r2SCAN run on SrCu4P3 (space group P4/mmm) finished: imaginary dielectric function ε_2 (interband only) at 0.5 eV = 18, imaginary dielectric function ε_2 (interband only) at 0.75 eV = 14, imaginary dielectric function ε_2 (interband only) at 1 eV = 7.1, imaginary dielectric function ε_2 (interband only) at 1.25 eV = 4.8, imaginary dielectric function ε_2 (interband only) at 1.5 eV = 4.9, imaginary dielectric function ε_2 (interband only) at 2 eV = 6.7